With r2SCAN+rVV10, we obtain for the reaction SnH2* → Sn* + H2(g) (elimination from an adsorbed fragment; the group's H leaves with one of its own H atoms) bridging the two atoms of one dimer (Ge and Ge) on otherwise clean Ge(001)-(2×1) surface (2.56 nm² cell) (remark: the surface rearranged as it relaxed) a d(H–H) at the TS (bond formed) of 1.12 Å, a transition-state interatomic distance of the Sn–H bond broken in the reaction, smaller of two values of 1.90 Å, a transition-state interatomic distance of the Sn–H bond broken in the reaction, larger of two values of 2.04 Å and a νi(TS), lower bound of 1106 1/cm.